r2SCAN predicts that a Zn atom (neighbours O at 1.89, 1.97 and 2.02 Å; H at 1.65 Å; nearest metal Ga at 3.16 Å; 1.65 Å from the defect) at interstitial H (charge -1; as H on metal; nearest metals Zn at 1.7 Å, In at 1.9 Å, Ga at 3.1 Å, Ga at 3.4 Å and Zn at 3.4 Å) in amorphous InGaZnO4 of low density (5.53 g/cm³) (remark: such values missed their lab check; a learned potential made the glass; usually not the lowest form at this charge) has a quadrupole coupling C_Q of ⁶⁷Zn of 14.6 MHz and a field-gradient asymmetry η of 0.72.